First-principles data

Q: What does r²SCAN+rVV10 with HSE06 band edges give for a Ga-on-Al antisite defect in ordered Ga$_{0.2}$Al$_{0.8}$Sb (Imm2, #44) (site 4d at 0 0.4 0.0, in the growth that favours it most)?
A: The formation energy (charge 0, Fermi level at VBM) is 0.00 eV.

Q: What does r²SCAN with HSE06 band edges give for Ba on K's site in K2ZrGe2O7 (C2/c) (in the growth that favours it most)?
A: The formation energy (charge +1, Fermi level at VBM) is -3.40 eV and the formation energy (charge -1, Fermi level at VBM) is 6.36 eV.

Q: What does r²SCAN give for the (001) surface of Ca3NbO6 (P21/c) (ending in half a plane of O over O and Ca)?
A: The vacuum work function is 4.8 eV.

Task: estimate the r²SCAN with HSE06 band edges result for N incorporated on the O sublattice in MgNa$_{4}$TeO$_{6}$ (C2, #5) (site 4c at 0.2 0.65 0.71).
Answer: charge-state transition level (1+/0) referenced to the VBM 1.36 eV, charge-state transition level (1+/0) under the CBM 3.24 eV, charge-state transition level (0/1-) referenced to the VBM 3.02 eV and charge-state transition level (0/1-) under the CBM 1.58 eV

Q: What does r²SCAN+rVV10 with HSE06 band edges give for F incorporated on the Te sublattice in Mg$_{3}$TeSe$_{2}$ (Cc, #9) (in the growth that favours it most)?
A: The defect formation energy at mid-gap is 1.35 eV.

Task: estimate the DD-RSH-CAM result for an As vacancy in ordered AlAs$_{0.5}$P$_{0.5}$ (P$\bar{4}$m2, #115) (remark: further charges may be stable).
Answer: charge-state transition level (3+/1+) referenced to the VBM 0.45 eV, charge-state transition level (3+/1+) under the CBM 1.67 eV, charge-state transition level (1+/1-) referenced to the VBM 1.49 eV and charge-state transition level (1+/1-) under the CBM 0.63 eV

Task: estimate the r²SCAN+rVV10 result for ScTeSe$_{4}$(100) (C2/m, #12) (Se termination above Se and ScTe).
Answer: vacuum work function 6.2 eV

Task: estimate the r²SCAN result for F on O's site next to interstitial N in monoclinic HfO2 (P21/c) (remark: F_O–N_i can rearrange into a lower defect; N_i can rearrange into a lower defect).
Answer: association energy (F$_{\mathrm{O}}^{1+}$ + N$_{\mathrm{i}}^{3+}$ -> (F$_{\mathrm{O}}$–N$_{\mathrm{i}}$)$^{4+}$, positive = bound) -0.37 eV, association energy (F$_{\mathrm{O}}^{1+}$ + N$_{\mathrm{i}}^{2+}$ -> (F$_{\mathrm{O}}$–N$_{\mathrm{i}}$)$^{3+}$, positive = bound) -0.20 eV, association energy (F$_{\mathrm{O}}^{1+}$ + N$_{\mathrm{i}}^{1+}$ -> (F$_{\mathrm{O}}$–N$_{\mathrm{i}}$)$^{2+}$, positive = bound) -0.07 eV and association energy (F$_{\mathrm{O}}^{1+}$ + N$_{\mathrm{i}}^{1-}$ -> (F$_{\mathrm{O}}$–N$_{\mathrm{i}}$)$^{0}$, positive = bound) 0.56 eV

Task: estimate the r²SCAN result for Chevrel-phase Mo$_{6}$BaS$_{8}$(11$\bar{2}$0) (S termination above MoS).
Answer: mean tensile surface stress (τ$_{11}$ + τ$_{22}$)/2 0.3 N/m

Task: estimate the r²SCAN with HSE06 band edges result for Zn vacancy in Mg2ZnS3 (Cc) (remark: further charges may be stable).
Answer: charge-state transition level (2+/1-) referenced to the VBM 0.96 eV, charge-state transition level (2+/1-) under the CBM 3.13 eV, charge-state transition level (1-/2-) referenced to the VBM 2.15 eV and charge-state transition level (1-/2-) under the CBM 1.95 eV

Task: estimate the r²SCAN result for Nb$_{3}$PbS$_{6}$(10$\bar{1}$1) (P6$_{3}$/mcm, #193) (S termination above Nb, S and S and, on the other side, S termination above Nb, S and Pb).
Answer: surface energy averaged over both terminations 1.16 J/m^2 and half the trace of the mean surface stress tensor (tensile positive) 0.2 N/m

Task: estimate the r²SCAN result for the (01-12) surface of Al2Ti5N3 (R-3m) (ending in Al over Ti, Ti, N and TiN).
Answer: surface energy 1.8 J/m^2

Task: estimate the r²SCAN result for NdSF(001) (P4/nmm, #129) (S termination above Nd).
Answer: surface energy 0.6 J/m^2

Q: What does r²SCAN+rVV10 give for Au$_{2}$Se$_{3}$O$_{10}$(010) (Cmc2$_{1}$, #36) (Au$_{2}$Se$_{2}$O$_{4}$ termination above Se)?
A: The position of filled surface states above the valence band edge is 1.40 eV and the mean tensile surface stress (τ$_{11}$ + τ$_{22}$)/2 is 0.4 N/m.

Task: estimate the r²SCAN+rVV10 result for a neutral P vacancy in TaPNCl$_{7}$ (P2$_{1}$/c, #14) (P-rich).
Answer: ΔE$_{f}$ without atomic relaxation 10.69 eV and ΔM$_{net}$ 1 μB

Q: What does r²SCAN with HSE06 band edges give for a Si vacancy in Ho$_{2}$Si$_{4}$CN$_{6}$ (P2$_{1}$/c, #14) (site 4e at 0.18 0.23 0.66, in the growth that favours it most) (remark: further charges may be stable)?
A: The formation energy (charge -3, Fermi level at VBM) is 13.91 eV and the formation energy (charge -4, Fermi level at VBM) is 16.43 eV.

Q: What does r²SCAN give for the (100) surface of tetragonal SrHfO3 (I4/mcm) (ending in O over SrHfO, from the bulk band edges)?
A: The VBM depth below vacuum is 6.5 eV.

Q: What does r²SCAN give for SnGa$_{5}$SrBa$_{4}$(0001) (P$\bar{6}$m2, #187) (Ba termination above SrSn)?
A: The vacuum work function is 1.8 eV.

Task: estimate the r²SCAN result for a random substitutional alloy of Ca$_{0.25}$Ba$_{0.75}$F$_{2}$ (Pnma, #62).
Answer: heat of formation -4.1 eV atom⁻¹

Task: estimate the r²SCAN+rVV10 with HSE06 band edges result for the Zn self-interstitial in ZnTe (P6$_{3}$mc, #186) (remark: further charges may be stable).
Answer: zero-phonon transition energy for electron capture by the q = +1 defect 1.31 eV, Franck–Condon relaxation energy on electron trapping by the +1 charge state 0.15 eV, mean phonon energy E$_{ph}$ for capture of an electron by the +1 charge state 19 meV, lower limit of the Huang-Rhys parameter for electron capture at q = +1 7.8, classical electron capture barrier for charge state +1 2.25 eV and E$_{em}$ (radiative e⁻ capture, initial charge +1) 1.16 eV

Q: What does HSE give for C incorporated on the N sublattice in luzonite-type In$_{0.25}$Ga$_{0.75}$N (remark: further charges may be stable)?
A: The charge-state transition level (0/1-) referenced to the VBM is 1.12 eV and the charge-state transition level (0/1-) under the CBM is 1.02 eV.

Task: estimate the r²SCAN with HSE06 band edges result for F incorporated on the O sublattice in Ta$_{2}$MgO$_{6}$ (Pbcn, #60) (site 8d at 0.08 0.12 0.59).
Answer: charge-state transition level (1+/0) referenced to the VBM 4.35 eV and charge-state transition level (1+/0) under the CBM 1.41 eV

Task: estimate the r²SCAN result for Fe$_{2}$SrP$_{2}$(001) (I4/mmm, #139) (half a layer of Sr termination above P).
Answer: vacuum work function 1.5 eV

Task: estimate the HSE result for the (110) surface of Cu3PSe4 (I-42m) (ending in CuPSe2 over Se, from the bulk band edges).
Answer: EA 5.1 eV

Task: estimate the r²SCAN+U result for MoNdBa$_{2}$O$_{6}$(010) (P$\bar{1}$, #2) (half a layer of Nd termination above BaO$_{2}$, from the bulk band edges) (remark: The ionisation energy lies outside the usual range, so it may be wrong; 4f levels left out).
Answer: VBM depth below vacuum 1.7 eV

Task: estimate the r²SCAN result for FeMnCaP$_{2}$(101) (I$\bar{4}$m2, #119) (P termination above Fe).
Answer: vacuum work function 4.5 eV

Q: What does r²SCAN+rVV10 with HSE06 band edges give for Er incorporated on the Ho sublattice in ZnHoCsTe$_{3}$ (Cmcm, #63) (in the growth that favours it most)?
A: The formation energy (charge 0, Fermi level at VBM) is -0.01 eV.

Q: What does r²SCAN give for the (001) surface of X2-Lu2SiO5 (C2/c) (ending in Lu over O, from the bulk band edges)?
A: The VBM depth below vacuum is 5.2 eV.

Task: estimate the r²SCAN with HSE06 band edges result for Si incorporated on the Ga sublattice in ordered Ga$_{0.25}$Al$_{0.75}$N (Cm, #8) (in the growth that favours it most).
Answer: defect formation energy at mid-gap -0.32 eV

Q: What does r²SCAN+rVV10 give for Sc$_{5}$SiTe$_{5}$(001) (C2/m, #12) (half a layer of Te termination above Te and Sc)?
A: The shift of the outer Te atoms toward the vacuum, relative to the slab midplane is 0.07 Å.

Task: estimate the HSE result for TiCaTeO$_{6}$(11$\bar{2}$2) (P312, #149) (O termination above 2 O, from the bulk band edges).
Answer: EA 4.4 eV

Task: estimate the DD-RSH-CAM result for As vacancy in CuAu-ordered GaAlAs2 (P-4m2) (remark: further charges may be stable).
Answer: zero-phonon energy for hole capture at a centre of charge 0 1.19 eV, reorganisation energy λ for hole capture by a centre of charge 0 0.41 eV, mean phonon energy ħω for hole capture at q = 0 22 meV, Huang–Rhys factor (lower bound) for hole capture in the 0 charge state 18.6, classical NMP hole-capture barrier (initial charge state 0) 0.37 eV and emission peak energy for radiative hole capture in charge state 0 0.78 eV